| Compound | Symmetry | Functional | E_form [eV atom⁻¹] |
|---|---|---|---|
| PdHf₁₅Si₁₆ | #8 | DFT (r2SCAN) | -0.78 |
| VZn₂BiO₆ | #2 | HSEsol | -1.84 |